Calculated properties

DD-r2SCANH with spin-orbit coupling predicts that RbBiSiS4 [P21/c] has a smallest vertical gap relative to the band gap E<sub>g</sub>, both from DD-r2SCANH of 0.15 eV.

r2SCAN+U gives a monoclinic MgNi<sub>2</sub>W<sub>3</sub>O<sub>12</sub>(010) slab [P2/c, #13] a VBM depth below vacuum of 6.97 eV.

r²SCAN predicts that the (10-13) surface of Sc2MgZn3 [P-3m1] has a WF of 3.72 eV.

G0W0@r2SCAN predicts that cubic WSi [P2<sub>1</sub>3, #198] has a hot-electron lifetime at 2 eV (G0W0) of 4.4 fs, a G0W0 electron inelastic mean free path at 2 eV of 1.1 nm, a G0W0 electron inelastic mean free path at 5 eV of 0.7 nm, a G0W0 quasiparticle lifetime of holes 2 eV below the Fermi level of 7.2 fs and an inelastic mean free path (IMFP) of 2 eV holes from G₀W₀ of 2.2 nm.

r²SCAN gives cubic Cu<sub>3</sub>TiSe<sub>4</sub> [P-43m, #215] a phonon-limited resistivity at 300 K along the most conductive direction (r2SCAN) of 147.50 μΩ-cm, a maximum-to-minimum directional resistivity ratio from the r²SCAN functional of 1.00, a r2SCAN electron-phonon resistivity at 77 K in the Ziman approximation of 25.62 μΩ-cm, a r2SCAN relative temperature coefficient of the electron-phonon resistivity, d(ln ρ)/dT, at 300 K of 0.360 % per K, a r2SCAN Drude scattering time τ at 300 K of 6.9 fs and a r2SCAN plasma frequency of 2.19 eV.

BSE on r2SCAN gives tetragonal Cu<sub>2</sub>GaAlS<sub>4</sub> [I-4, #82] a sulfur K-edge XANES linear dichroic signal of 0.02 Mb and a Bethe-Salpeter exciton binding energy E<sub>b</sub> of the first S 1s absorption peak of -2.2 eV.

HSE predicts that Ba3P2S8 [P-3m1] has a theoretical direct gap E<sub>g</sub>^dir of 3.11 eV, a density ρ of 3.59 g/cm³ and a signed distance to the hull of all other phases (positive above) of 10 meV atom⁻¹.

r2SCAN+rVV10 predicts that orthorhombic Ca<sub>3</sub>Ni<sub>2</sub>Sn<sub>7</sub> [Cmmm, #65] has a modulus of elasticity in shear of 24 GPa and a modulus of elasticity of 64 GPa.

r²SCAN gives ErV3Co3Sn6 [P6mm] (remark: 4f moments left out; the magnetic order is undecided) a maximum on-site magnetic moment of 1.48 Bohr magnetons, a saturation magnetic polarisation J<sub>s</sub> of 0.00 T, a magnitude of the spin polarization at the Fermi level of 0.00 % and an energy advantage of parallel spin alignment over the best alternative arrangement of -2 meV per magnetic atom.

r2SCAN+rVV10 predicts that rhombohedral MgSb<sub>2</sub>Te<sub>4</sub> [R-3m, #166] has a modulus of elasticity in shear of 20 GPa and a modulus of elasticity of 49 GPa.

r2SCAN+rVV10 gives a tetragonal RbLiTe(001) slab [P4/nmm, #129] a VBM depth below vacuum of 2.97 eV.

TASK predicts that monoclinic BeSnAsP [Cc, #9] has a theoretical energy gap of 1.25 eV.